## spinel Si3N4
DFT (PBE) results
structural energy difference relative to the P63/m form: 144.2 meV/atom